DFT results

| Formula | System | Theory | Remark | Result |
|---|---|---|---|---|
| bare Ru(0001) | reaction [C2H3O2]* + Ru(C6H6)(chd) → [C2H3O2]Ru(C6H6)* + chd (Ru(C6H6)(chd) = (benzene)(1,3-cyclohexadiene)ruthenium) at a full inhibitor layer of acetic acid (bound by AcOH → C2H3O2* + ½ H2; 7.6 per nm²), less one molecule per cell,, 1.57 nm² cell | r2SCAN+rVV10 | not checked against measurements | reaction energy (from the separated reactants to the separated products) 2.51 eV |
| Al on Hf's site in a stack of monoclinic HfO2(010) between Mo(110) electrodes with 5.6 more O per nm² | 5.4 Å from the electrode's outer plane at interface 1, in the monoclinic HfO2, at a site bonded to 7 O, 9.4×10¹³ per cm² | LAK | one site in one model | charge state at the electrode's Fermi level -1 e; number of Bader electrons that the electrode gains from the defect -0.39; Bader charge of the Al atom 2.60 e |
| vacuum-separated ZrO2 (112) slab containing 5 cation planes and constructed from the tetragonal structure (space group P42/nmc) | clean slab with symmetry constraints, indexed to a 3.6 × 3.6 × 5.2 Å bulk cell | HSE06 on r2SCAN+rVV10 geometries | not checked against measurements; keeps its phase only while its symmetry is held; the k-mesh can miss a band edge | electron affinity (from the bulk band edge, mean of both faces) 1.49 eV |
| H2O(ads) → OH(ads) + H(ads) on the Mo(321) surface | - | rev-vdW-DF2 | not checked against measurements | reaction energy (each species adsorbed separately) -1.72 eV |